First-principles data

Crystal & Functional & Remark & Enthalpy of reaction at 298 K [kJ mol⁻¹] \\
\hline
the gas-phase ligand exchange WHCl4 + AlH3 → WH2Cl3 + AlH2Cl & r2SCAN-D4//ωB97X-D3(BJ) & not checked against measurements; a structure keeps a stray imaginary mode; strong spin-orbit coupling is left out & -81.0 \\